Simulation summary

At the r2SCAN ΔSCF on r2SCAN+rVV10 geometries level, a surface Hf atom (bonded to 6 O, and to Cl of the adsorbate; 1.5 Å below the adsorbate-free surface's top heavy atom) beside intact adsorbed SiH3Cl on monoclinic HfO2(-111) hydroxylated to 2.3 bridged and 2.3 terminal OH groups/nm² (adsorbate coverage of 0.76 per nm²) (remark: its lab check passed, but had no case like this; partly dissociated, with a bond stretched by over 18%; its calibration, in a metal, may not carry over; at best metastable, as a reacted form is lower; less sure for a transition metal in a compound) shows a Hf 4f7/2 core-level binding energy (CLBE, from the surface's pre-adsorption vacuum level, aligned to one measured peak) of 21.54 eV.